First-principles data

## reaction Rh(CH2CHCHCH2)(Cp)* → Rh(Cp)* + CH2CHCHCH2* on Rh(111) precovered with 10.2 O per nm², lateral cell area: 1.57 nm²
r²SCAN+rVV10//rev-vdW-DF2 results
remark: the same calculation in rev-vdW-DF2 missed its lab check on clean surfaces' barriers; any barrier to entering the layer is left out; DFT didn't follow the whole path; the slab's lower magnetic state isn't used
E<sub>TS</sub> relative to the gas-phase reactant: -0.74 eV